Calculated properties

Compound	Space group	Case	Theory	Remark	Result
Mo3 Nb1 S4 Se4	-	Fe at the Mo position (FeMo) (next to 2 S and 4 Se) in a sheet, with 16.7% iron	HSE06	doubtful: the average over energy may be far from the value at the Fermi level itself, and can even change the other way	density of states within about 0.4 eV of the Fermi level 0.088 states/eV per atom
Al4 Co3 Rh1	P4/mmm, no. 123	Ru at the Rh position (RuRh), site fraction 1/4	PBEsol+SOC	-	density of states within about 0.4 eV of the Fermi level 0.419 states/eV per atom
Co1 Ge2 Ru1 Sr1	I-4m2, no. 119	neutral Co vacancy (VCo), 25-atom simulation cell	r2SCAN	-	density of states within about 0.4 eV of the Fermi level 0.528 states/eV per atom
Al5 Mo1	C2/c, no. 15	Au at the Al position (AuAl) (next to 10 Al and 2 Mo), site fraction 1/30	PBEsol	-	density of states within about 0.4 eV of the Fermi level 0.212 states/eV per atom
orthorhombic platinum monosilicide	-	Zr at the Pt position (ZrPt), with 12.5% zirconium	TM	-	density of states within about 0.4 eV of the Fermi level 0.385 states/eV per atom
Hf4Zr3C2N5	Cm	-	optPBE-vdW	-	density of states within about 0.4 eV of the Fermi level 0.279 states/eV per atom
Y2Pd6B	Fm-3m	Co substituting for Pd, 1 in 24	r2SCAN+rVV10	-	density of states within about 0.4 eV of the Fermi level 0.391 states/eV per atom
Cu1 Ru4 Ta3	Pmmm, no. 47	-	PBEsol	-	density of states within about 0.4 eV of the Fermi level 0.454 states/eV per atom
Au1 Hf1 Pd2	P4/mmm, no. 123	neutral Hf-on-Au antisite defect (HfAu), 32-atom simulation cell	r2SCAN+SOC	-	density of states within about 0.4 eV of the Fermi level 0.408 states/eV per atom
As1 Ta9 Te17	Cm, no. 8	-	HSE06+D3(BJ)	-	density of states within about 0.4 eV of the Fermi level 0.300 states/eV per atom
AgZn4	I4/mmm	neutral Zn vacancy (next to 12 Zn), 25-atom cell	r2SCAN	-	density of states within about 0.4 eV of the Fermi level 0.256 states/eV per atom
Mn1 Ni9 Pt2	P-3m1, no. 164	-	r2SCAN	-	density of states within about 0.4 eV of the Fermi level 0.850 states/eV per atom; spin polarisation near the Fermi level -59.13 %; largest spin moment on one atom 3.739 μB
Cu2 Ir7 La3	C2/m, no. 12	neutral Ir vacancy (VIr) (7-fold site), 36-atom simulation cell	PBEsol	-	density of states within about 0.4 eV of the Fermi level 0.668 states/eV per atom
Ta6W6S12SbTe11	P31m	-	LDA	-	density of states within about 0.4 eV of the Fermi level 0.496 states/eV per atom
Se1 Te7 V3 W1	Cm, no. 8	neutral interstitial O (O_i), 36-atom simulation cell	r2SCAN	-	density of states within about 0.4 eV of the Fermi level 0.357 states/eV per atom; spin polarisation near the Fermi level 28.83 %; net spin moment of the cell 8.678 μB; largest spin moment on one atom 1.283 μB
Hf1 N3 Nb1 Zr1	P-6m2, no. 187	W at the Hf position (WHf), site fraction 1/8	r2SCAN	-	density of states within about 0.4 eV of the Fermi level 0.269 states/eV per atom